formula	space group	system	functional	remark	energy of substitution [eV]
Mg₂Cd₃ZnS₆	P3m1, no. 156	indium at the cadmium position (site 1 of 3), 1 in 12	N12	doubtful: it includes the strain energy of another functional's geometry	1.21
melilite-type Ba₂MgGe₂O₇	-	chlorine at the oxygen position (next to 1 Ge), 1 in 14	MACE-MPA-0 (machine-learned potential)	-	2.25
hexagonal close-packed Ag	-	lead at a substitutional site, 1 in 36	DFT-r2SCAN	doubtful: it includes the strain energy of another functional's geometry	0.17
Si₄CGe₃	I4̄2m, no. 121	boron at the carbon position, 1 in 8	DFT-PBEsol	doubtful	-0.08
Cd₂Hg₃Zn₂Te₇	Cm, no. 8	chlorine at the tellurium position (site 3 of 7), 1 in 21	PET-OMat-S (machine-learned potential)	-	-0.53
LaRuSi2	P21/m	Ba substituting for La, 1 in 8	DFT-HSE06	-	2.00
Sc2GeSb2Te7	P-3m1	Br substituting for Te (next to 3 Sc), 1 in 21	PET-OMat-S (machine-learned potential)	doubtful: it includes the strain energy of another functional's geometry	-0.40
Sr₂InSbO₆	C2/m, no. 12	fluorine at the oxygen position (3-fold site), 1 in 18	DFT-PBEsol	-	-0.19
hafnon (HfSiO₄)	-	palladium at the hafnium position, 1 in 8	DFT-PBEsol	-	12.53
AgCu₂PS₄	Pmn2₁, no. 31	gold at the phosphorus position, 1 in 4	r2SCAN+rVV10	-	2.94
ScAgZnAl	F4̄3m, no. 216	tin at the aluminum position, 1 in 8	vdW-DF3-opt1	-	0.51
TiAu₄	C2/m, no. 12	chromium at the titanium position, 1 in 6	DFT-HSE06	-	0.73
TaSi₂	P3₁12, no. 151	iridium at the silicon position, 1 in 18	OFR2	doubtful: it includes the strain energy of another functional's geometry	1.05
PbCdSeTe	R3m, no. 160	arsenic at the tellurium position, 1 in 7	DFT-PBEsol	-	1.57
PtS	P4₂/mmc, no. 131	sodium at the platinum position, 1 in 16	PET-MAD-S 1.6 (machine-learned potential)	-	-0.11
La₂Ni₂GeSi	P4mm, no. 99	zinc at the silicon position, 1 in 4	DFT-r2SCAN	-	1.09
SrLa₃Zn₂	P4/mmm, no. 123	magnesium at the zinc position, 1 in 8	DFT-HSE06	doubtful: it includes the strain energy of another functional's geometry	0.43
Rb₃CrO₈	I4̄2m, no. 121	molybdenum at the chromium position, 1 in 4	DFT-r2SCAN	-	-0.26
Y₃Ni₆Al₂	Im3̄m, no. 229	zinc at the aluminum position, 1 in 8	r2SCAN+SOC	-	0.57
Sr₃SbO₆	R3̄, no. 148	yttrium at the strontium position (site 1 of 2), 1 in 12	DFT-PBEsol	-	-4.46
Zr₃Pd₄	R3̄, no. 148	lithium at the palladium position (site 2 of 3), 1 in 16	MACE-MPA-0 (machine-learned potential)	-	1.01
BaSrZnAl	R3m, no. 160	lanthanum at the strontium position, 1 in 7	MS-B86bl	doubtful: it includes the strain energy of another functional's geometry	0.02
TaSnSe2	P-6m2	Bi substituting for Sn, 1 in 9	PET-OMAD-S (machine-learned potential)	-	0.02
W₂S₂SeTe	P3m1, no. 156	iodine at the tellurium position (site 2 of 2), 1 in 6	PET-OMat-S (machine-learned potential)	doubtful: it includes the strain energy of another functional's geometry	0.88